Simulation summary

Formula	Space group	System	Functional	Calculated band-gap energy [eV]	measured
Nb2WSi2	P4/mbm	(101) surface, 9.3 Å film	hybrid DFT (HSE06)	0.00	-
Bi2S2Te	R-3m	sheet, 3 layers	HSE06+D3	1.87	-
In2Lu5OSc	I4mm	-	DFT (r2SCAN)	0.00	-
Ca2N3Nb(001)	C2/c	7.9 Å film	DFT (r2SCAN)	2.06	-
Sc6Ag5Sn	Immm	-	rev-vdW-DF2	0.00	-
BiNa3Sb2Sr3	-	(10-10) film, about 14 Å thick (on the ordered crystal's own axes), with Ca for the outermost Sr	HISS	1.18	-
LiSrP	P-6m2	(11-20) surface, 4.2 Å film	DFT-LDA	0.00	-
AgMg3Sr4(110)	P4/mmm	5.7 Å film	HISS	0.00	-
RuScTa2(010)	Immm	4.5 Å film	hybrid DFT (HSE06)	0.00	-
strontium pyrotantalate	C2/m	-	HSE12s+SOC	6.40	Sr2Ta2O7 (Cmcm): band gap = 4.6 eV (powder)
BaBiCuSe3(010)	P21/m	4.2 Å film	hybrid DFT (HSE06)	2.14	-
Co3NiPt2Si3	P3m1	-	DFT (r2SCAN)	0.00	-
CrNbS5	P21/m	sheet, 1 layer	DFT (PBEsol)	0.00	-
BaInPdSn2	-	(100) film, about 10 Å thick (on the ordered crystal's own axes), with Al for the outermost In	hybrid DFT (HSE06)	0.00	-
Al3MnRh2	P4/mmm	-	hybrid DFT (HSE06)	0.00	-
Rh3Ti2	-	(001) film, about 8 Å thick, with Ir for the outermost Rh	HISS	0.00	-
BaRhIn2	Cmcm	(001) surface, 12.0 Å film	DFT (r2SCAN)	0.00	-
CrMnSe4	P2/m	-	optB86b-vdW	0.00	-
IrO4Ti	-	(110) film, about 9 Å thick ({100} on the underlying tetragonal axes)	TM	0.00	-
Ag5Pd(010)	Cmmm	12.0 Å film	hybrid DFT (HSE06)	0.00	-
BaPdZn2(001)	Cmcm	7.6 Å film	hybrid DFT (HSE06)	0.00	-
Pd4Ti4Zn(001)	I4/mmm	7.6 Å film	DFT-LDA	0.00	-
GeInRh8Sc4Zn2	C2/m	-	hybrid DFT (HSE06)	0.00	-
As2BaMgSn(100)	Cmc21	4.5 Å film	hybrid DFT (HSE06)	1.89	-
Al2PtSr(11-20)	R-3m	6.5 Å film	DFT (PBEsol)	0.00	-
V4AuCuC2	P-6m2	(11-20) surface, 4.3 Å film	hybrid DFT (HSE06)	0.00	-
Al5IrNi3Pt(110)	P4mm	4.1 Å film	HSEsol	0.00	-
MoSe4Te2W2	Cm	-	HSE06+D3	1.40	-
CsCl-type uranium arsenide(110)	-	9.8 Å film	hybrid DFT (HSE06)	0.00	bulk UAs (Fm-3m): band gap = 0 eV (a metal, no gap)
AcLaSe3TeTl2	Pm	-	hybrid DFT (HSE06)	2.25	-
La2PdAgGe2	P-6m2	(11-20) surface, 6.6 Å film	hybrid DFT (HSE06)	0.00	-
Sb2SrZn	I4/mmm	-	hybrid DFT (HSE06)	0.00	-